Calculated properties

Within mBJ, Tb₂CdS₄ [Pnma, orthorhombic] (remark: 4f levels left out) is found to have a calculated difference between the lowest direct gap and the fundamental band gap in mBJ of 0.00 eV.